Simulation summary

We ran r2SCAN+rVV10 on an isolated Ru adatom on Ru-doped Mo(110) (25% substitution in the first layer) (remark: the added element's arrangement is assumed) and found that its adatom–Mo bond length (shortest) at the most stable site is 2.33 angstrom, its had at the global-minimum site (zero at the clean surface's outermost atom) is 1.75 angstrom, its Bader partial charge at the energetically preferred site is -0.50 e and its magnitude of the adatom's Hirshfeld magnetic moment (spin only) at the lowest-energy site is 0.00 μB.